First-principles data

formula	system	functional	remark	result
fcc Cu symmetric tilt Σ5 (310)/[001] GB with Si solute	Γ = 1/0.81 atoms/nm²	RPBE	only its sign in r2SCAN was checked against measurements	change in ideal work of separation per segregant atom, Rice-Wang thermodynamic model, segregant at its most favourable site on either fracture surface (negative if embrittling) 0.01 eV
Mg segregant at the Σ11 (113)[1-10] STGB in fcc Ir	Γ = 1/0.86 atoms/nm²	RPBE	only its sign in r2SCAN was checked against measurements	change in ideal work of separation per segregant atom, Rice-Wang thermodynamic model, segregant at its most favourable site on either fracture surface (negative if embrittling) -0.94 eV
Cu at the fcc Rh Σ9 (221)[1-10] symmetric tilt GB	Γ = 1/0.87 atoms/nm²	RPBE	only its sign in r2SCAN was checked against measurements	change in ideal work of separation per segregant atom, Rice-Wang thermodynamic model, segregant at its most favourable site on either fracture surface (negative if embrittling) -0.48 eV
Mo solute at the (21-31) twin boundary in hexagonal close-packed Ru	Γ = 1/0.93 atoms/nm²	r2SCAN	only its sign was checked against measurements; the host has moments that may be an artifact	Rice-Wang ΔW_sep per solute, no solute migration to a better surface site after cleavage (< 0 embrittling) 0.22 eV; areal change in separation energy caused by the solute, with no solute rearrangement to other sites on the fracture surface 0.04 J/m²